Simulation summary

Within transition-state theory on r2SCAN+rVV10 (no better than guessing on published processes), the initial uptake of MoOCl4 with no inhibitor on Ge(100)-(2×1):H with one H per dimer atom versus amorphous SiO$_2$ with 4.1 OH nm⁻² (precursor at 10 Pa) (remark: this method missed its lab check on sticking probabilities; first steps on ideal surfaces, not a film's selectivity; one patch of a glass that a learned potential made; the slab has a lower form; this approach missed its lab check on selectivity; uptake on H-terminated Ge may be too low) is found to have a log10 of the uptake rate on H-terminated Ge normalized to that on SiO$_2$ at 250 °C of -3.6, a log10 of the uptake rate on H-terminated Ge normalized to that on SiO$_2$ at 400 °C of -2.8 and a log10 of the uptake rate on H-terminated Ge normalized to that on SiO$_2$ at 550 °C of -2.1.
Tricarbonyl(trimethylenemethane)ruthenium adsorbed on a full inhibitor layer of (dimethylamino)trimethylsilane (bound by SiMe3(NMe2) + H* → SiC3H9* + C2H7N; 2.8 per nm²), less one molecule per cell, on OH-terminated wurtzite ZnO(0001) with a bridging hydroxyl density of 5.6 nm⁻² (1.44 nm² cell) was studied in HSE06-D3(BJ)//r2SCAN+rVV10 (remark: not checked against measurements; the polar slab has an unscreened field), where its molecular adsorption energy (negative if bound) equals -0.86 eV.
Within transition-state theory on optB88-vdW//r2SCAN+rVV10, MoO2Cl2 adsorbed on a full inhibitor layer of 1,2-ethanedithiol (bound by ethanedithiol → C2H5S2* + ½ H2; 3.4 per nm²), less one molecule per cell, on clean TiN(100) (1.78 nm² cell, gas at 10 Pa) (remark: not checked against measurements; the reference layer relaxed to a lower form; with estimated vibrations) is found to have a log10 of the equilibrium fractional coverage by the intact molecule at 400 °C, ignoring reactions of 0.0.
The reaction [C4H9O3P]H* + Hf(NMe2)4 → [C4H9O3P]Hf(NMe2)3* + HNMe2 (Hf(NMe2)4 = tetrakis(dimethylamido)hafnium) at a full inhibitor layer of butylphosphonic acid (bound by BuPO3H2 → PC4H10O3* + ½ H2; 4.8 per nm²) on clean Pt(111) surface (1.67 nm² cell, gas at 10 Pa) was studied in transition-state theory on r2SCAN+rVV10 (remark: not checked against measurements; a chelated product may be lower; an upper limit; with estimated vibrations), where its Arrhenius desorption energy E$_{des}$ of the gaseous product, T = 250 °C equals 0.71 eV, its lg(A/s⁻¹), desorption of the gaseous product, T = 250 °C equals 17.5 and its log10 k in s⁻¹ for the product desorption step at 250 °C equals 10.6.
Within transition-state theory on rev-vdW-DF2//r2SCAN+rVV10, the reaction O-H* + Mo(MeCp)(CO)2(NO) → O-Mo(CO)2(NO)* + MeCpH (Mo(MeCp)(CO)2(NO) = dicarbonyl(methylcyclopentadienyl)(nitrosyl)molybdenum) at a full inhibitor layer of (dimethylamino)trimethylsilane (bound by SiMe3(NMe2) + H* → SiC3H9* + C2H7N; 2.8 per nm²), less one molecule per cell, on amorphous SiO$_2$ with 4.1×10¹⁴ OH/cm² (1.45 nm² cell, gas at 10 Pa) (remark: not checked against measurements; from a constrained structure, not a true saddle; includes a rearrangement of the surface; one patch of a glass that a learned potential made; the slab has a lower form; with estimated vibrations) is found to have a lg(r$_{net}$ / s⁻¹) per site, competing pathways excluded, T = 150 °C of -10.3, a lg(r$_{net}$ / s⁻¹) per site, competing pathways excluded, T = 250 °C of -8.6 and a lg(r$_{net}$ / s⁻¹) per site, competing pathways excluded, T = 350 °C of -7.4.
The reaction O-[C3H9Si]* + Ru(EtCp)2 → O-Ru(EtCp)* + [C3H9Si]EtCp (Ru(EtCp)2 = bis(ethylcyclopentadienyl)ruthenium) at a full inhibitor layer of (dimethylamino)trimethylsilane (bound by SiMe3(NMe2) + H* → SiC3H9* + C2H7N; 3.1 per nm²) on HfO$_2$($\bar{1}$11) (monoclinic, hydroxylated, terminal OH 2.3/nm², bridging OH 2.3/nm²) (1.31 nm² cell) was studied in rev-vdW-DF2//r2SCAN+rVV10 (remark: not checked against measurements; crowded by its periodic images; from a constrained structure, not a true saddle), where its activation energy from the adsorbed state equals 6.02 eV.
The reaction Ru(EtCp)2 → C14H17Ru* + H* (by C-H scission; Ru(EtCp)2 = bis(ethylcyclopentadienyl)ruthenium) at a full inhibitor layer of benzenethiol (bound by PhSH → C6H5S* + ½ H2; 1.9 per nm²), less one molecule per cell, on bare Ru(0001) (1.57 nm² cell) was studied in rev-vdW-DF2//r2SCAN+rVV10 (remark: not checked against measurements; the inhibitors move aside, over an unknown barrier), where its energy change of reaction from isolated reactants to adsorbed products equals -1.86 eV.
Within transition-state theory on rev-vdW-DF2//r2SCAN+rVV10, the reaction O-H* + Ru(tmm)(CO)3 → O-Ru(CO)3(tmm·H)* (Ru(tmm)(CO)3 = tricarbonyl(trimethylenemethane)ruthenium) at a full inhibitor layer of aniline (bound by aniline + OH* → C6H6N* + H2O; 2.7 per nm²) on amorphous MoO$_3$ with 4.1 × 10¹⁴ OH/cm² (model of Mo native oxide) (1.46 nm² cell, gas at 10 Pa) (remark: not checked against measurements; a structure isn't fully relaxed; a surface atom is drawn up, over an unknown barrier; from a constrained structure, not a true saddle; one patch of a glass that a learned potential made; the product can fall back, so it assumes a further step that takes 1 s; with estimated vibrations) is found to have a lg(r$_{net}$ / s⁻¹) per site, competing pathways excluded, T = 150 °C of -16.8, a lg(r$_{net}$ / s⁻¹) per site, competing pathways excluded, T = 250 °C of -16.1 and a lg(r$_{net}$ / s⁻¹) per site, competing pathways excluded, T = 350 °C of -15.7.
Within transition-state theory on optB88-vdW//r2SCAN+rVV10, the reaction [C12H28NSi]* + Mo(CO)6 → [C12H28NSi]Mo(CO)5* + CO at a full inhibitor layer of (dimethylamino)dimethyl(octyl)silane (bound by SiMe2(nOct)(NMe2) → SiC12H28N* + ½ H2; 2.6 per nm²) on clean Mo(110) surface (1.54 nm² cell, gas at 10 Pa) (remark: not checked against measurements; from a constrained structure, not a true saddle; its electronic state is in doubt; with estimated vibrations) is found to have an Arrhenius activation energy of the surface reaction starting from the adsorbed state at 250 °C of 1.53 eV, a base-10 logarithm of the unimolecular rate constant from the adsorbed state in s⁻¹ at 250 °C of -5.8, a lg(k$_{rev}$/s⁻¹), T = 250 °C of 3.7 and a log10 of the reaction probability per surface collision at 250 °C of -15.8.
Within transition-state theory on r2SCAN+rVV10, the reaction Ru(dmbd)(CO)2* + H2 → Ru(dmbd)(CO)2(H2) (which leaves the surface) on hydroxylated monoclinic ZrO2(-111), with 4.5 bridging OH per nm², carrying the product of Ru(dmbd)(CO)3 → Ru(dmbd)(CO)2* + CO (1.33 nm² cell, gas at 10 Pa) (remark: not checked against measurements) is found to have a log10 k in s⁻¹ for the product desorption step at 250 °C of 12.2 and a log10 of the reaction probability per surface collision at 250 °C of -6.9.
Within optB88-vdW//r2SCAN+rVV10, the reaction C6H11* + H2 → C6H12 + H* at a full inhibitor layer of 3-hexyne (bound by hexyne + H* → C6H11*; 2.7 per nm²) on amorphous WO$_3$ surface bearing 4.1 OH groups per square nanometer, a model of the native oxide on W metal (1.46 nm² cell) (remark: r2SCAN+rVV10 missed its lab check on layers' densities and losses; one patch of a glass that a learned potential made) is found to have an energy change of reaction from isolated reactants to adsorbed products of -0.33 eV, an overall reaction energy, separated reactants to separated products of -0.02 eV and a byproduct desorption energy, E$_{des}$ of 0.31 eV.
Within transition-state theory on HSE06-D3(BJ)//r2SCAN+rVV10, the reaction O-H* + AlMe2(OiPr) → O-AlMe(OiPr)* + CH4 (AlMe2(OiPr) = isopropoxodimethylaluminium) at a full inhibitor layer of (dimethylamino)trimethylsilane (bound by SiMe3(NMe2) + H* → SiC3H9* + C2H7N; 2.7 per nm²) on amorphous Al$_2$O$_3$ with 7.2×10¹⁴ OH/cm² (1.11 nm² cell, gas at 10 Pa) (remark: not checked against measurements; one patch of a glass that a learned potential made; the slab has a lower form; with estimated vibrations) is found to have a base-10 logarithm of the unimolecular rate constant from the adsorbed state in s⁻¹ at 250 °C of -1.4.
The reaction [C4H2S]H* + RuO4 → [C4H2S]ORuO2(OH)* at a full inhibitor layer of thiophene (bound by thiophene → C4H3S* + ½ H2; 4.7 per nm²) on clean Cu(111) surface (1.48 nm² cell, gas at 10 Pa) was studied in transition-state theory on optB88-vdW//r2SCAN+rVV10 (remark: not checked against measurements; the adsorbed precursor is ionized, so this holds only at about one per cell; with estimated vibrations), where its base-10 logarithm of the unimolecular rate constant from the adsorbed state in s⁻¹ at 250 °C equals 5.4.
The reaction MoOF3* + H2 → MoHOF2* + HF on disordered RuO2 layer on Ru(0001), with 3.8 OH per nm² (a model of ruthenium's native oxide), carrying the product of O-H* + MoOF4 → O-MoOF3* + HF (1.57 nm² cell, gas at 10 Pa) was studied in transition-state theory on r2SCAN+rVV10 (remark: not checked against measurements; one patch of a glass that a learned potential made), where its lg(r$_{net}$ / s⁻¹) per site, competing pathways excluded, T = 150 °C equals -15.1, its lg(r$_{net}$ / s⁻¹) per site, competing pathways excluded, T = 250 °C equals -11.7, its lg(r$_{net}$ / s⁻¹) per site, competing pathways excluded, T = 350 °C equals -9.5 and its lg(r$_{net}$ / s⁻¹) per site, competing pathways excluded, T = 450 °C equals -7.8.
H2O adsorbed on a full inhibitor layer of trimethoxy(propyl)silane (bound by Si(nPr)(OMe)3 → SiC5H13O2* + CH3O*; 1.3 per nm²) on clean C54-TiSi$_2$(001) (1.57 nm² cell) was studied in RPBE//r2SCAN+rVV10 (remark: r2SCAN+rVV10 missed its lab check on layers' densities and losses; the slab has a lower form), where its molecular adsorption energy (negative if bound) equals -0.56 eV.
Within transition-state theory on HSE06-D3(BJ)//r2SCAN+rVV10, the reaction HfCl4 → HfCl4 (which only trades Cl with the surface, and is left with no bond to it) on (0001) surface of β-Si$_3$N$_4$ bearing 6.0 chlorine atoms and 6.0 NH groups per square nanometer (1.50 nm² cell, gas at 10 Pa) (remark: r2SCAN+rVV10 missed its lab check on sticking probabilities; a product has no bond to the surface, and might desorb; the product can fall back, so it assumes a further step that takes 1 s) is found to have a lg(r$_{net}$ / s⁻¹) per site, competing pathways excluded, T = 150 °C of -16.1, a lg(r$_{net}$ / s⁻¹) per site, competing pathways excluded, T = 250 °C of -13.1, a lg(r$_{net}$ / s⁻¹) per site, competing pathways excluded, T = 350 °C of -11.1 and a lg(r$_{net}$ / s⁻¹) per site, competing pathways excluded, T = 450 °C of -9.9.
Within r2SCAN+rVV10, HfI4 adsorbed on a full inhibitor layer of aniline (bound by aniline → C6H6N* + ½ H2; 2.7 per nm²) on clean W(110) surface (1.48 nm² cell) (remark: not checked against measurements) is found to have a molecular adsorption energy (negative if bound) of -1.05 eV.
The reaction [C4H9S]* + MoCl5 → Cl* + [C4H9S]MoCl4 at a full inhibitor layer of butanethiol (bound by BuSH + OH* → C4H9S* + H2O; 5.8 per nm²) on hydroxylated hexagonal La2O3(0001), with 10.0 OH per nm² (1.20 nm² cell, gas at 10 Pa) was studied in transition-state theory on rev-vdW-DF2//r2SCAN+rVV10 (remark: not checked against measurements; a higher saddle may lie on the way; an unconfirmed saddle; the slab has a lower form; the surface has many forms, and lower ones may exist; with estimated vibrations), where its Arrhenius activation energy of the surface reaction starting from the adsorbed state at 400 °C equals 3.39 eV, its base-10 logarithm of the unimolecular rate constant from the adsorbed state in s⁻¹ at 400 °C equals -13.9 and its log10 of the reaction probability per surface collision at 400 °C equals -28.0.
The reaction Mo(NtBu)2(NMe2)2 → Mo(NtBu)(NMe2)2* + NtBu* (Mo(NtBu)2(NMe2)2 = bis(tert-butylimido)bis(dimethylamido)molybdenum) on bare Co(0001) (1.47 nm² cell, gas at 10 Pa) was studied in transition-state theory on r2SCAN+rVV10 (remark: this method missed its lab check on sticking probabilities; a higher saddle may lie on the way), where its Arrhenius activation energy of the surface reaction starting from the adsorbed state at 250 °C equals 0.14 eV, its base-10 logarithm of the Arrhenius A factor for reaction from the adsorbed precursor state in s⁻¹ at 250 °C equals 12.1, its base-10 logarithm of the unimolecular rate constant from the adsorbed state in s⁻¹ at 250 °C equals 10.7, its lg(k$_{rev}$/s⁻¹), T = 250 °C equals -0.5 and its log10 of the reaction probability per surface collision at 250 °C equals 0.0.
The reaction C3H9OSi* + H* → C3H10OSi at a full inhibitor layer of (dimethylamino)trimethylsilane (bound by SiMe3(NMe2) + H* → SiC3H9* + C2H7N; 2.8 per nm²) on OH-terminated wz-CoO(0001), 5.7 bridge-bonded OH per nm², a model for cobalt's native oxide (1.40 nm² cell) was studied in transition-state theory on optB88-vdW//r2SCAN+rVV10 (remark: r2SCAN+rVV10 missed its lab check on layers' densities and losses; this method nearly closes the oxide's gap), where its Arrhenius desorption energy E$_{des}$ of the gaseous product, T = 250 °C equals 1.06 eV and its log10 k in s⁻¹ for the product desorption step at 250 °C equals 7.5.
The reaction O-H* + Ru(EtCp)2 → O-Ru(EtCp)* + EtCpH (Ru(EtCp)2 = bis(ethylcyclopentadienyl)ruthenium) at a full inhibitor layer of (dimethylamino)trimethylsilane (bound by SiMe3(NMe2) + H* → SiC3H9* + C2H7N; 3.3 per nm²), less one molecule per cell, on Si$_{0.5}$Ge$_{0.5}$(100) with OH on the Si end and H on the Ge end of each dimer, placed on alternate sides of the row (1.22 nm² cell, gas at 10 Pa) was studied in transition-state theory on r2SCAN+rVV10 (remark: not checked against measurements; one random arrangement of the alloy; with estimated vibrations), where its lg(r$_{net}$ / s⁻¹) per site, competing pathways excluded, T = 150 °C equals -19.1, its lg(r$_{net}$ / s⁻¹) per site, competing pathways excluded, T = 250 °C equals -15.8 and its lg(r$_{net}$ / s⁻¹) per site, competing pathways excluded, T = 350 °C equals -13.6.
Bis(cyclopentadienyl)nickel adsorbed on Si(100)-(2×1) with H-Si-Si-H surface dimers (one H per dimer atom) (1.18 nm² cell, gas at 10 Pa) was studied in transition-state theory on optB88-vdW//r2SCAN+rVV10 (remark: not checked against measurements), where its log10 of the equilibrium fractional coverage by the intact molecule at 250 °C, ignoring reactions equals -6.6.